Calculated properties

| compound | space group | functional | result |
|---|---|---|---|
| BHf4N3 | Pm-3m | r2SCAN meta-GGA | E_form -1.67 eV per atom |
| Be4MgS5 | P2_1 | r²SCAN+rVV10 | theoretical band gap Eg 4.31 eV |
| BeO4Se | C222_1 | r²SCAN+rVV10 | highest principal lattice thermal conductivity (LTC) at 300 K from an r2SCAN phonon BTE calculation 8.74 W m⁻¹ K⁻¹ |
| Bi2CaNa4 | R-3m | HSE06+D3 | magnetization M 0.00 μB per atom |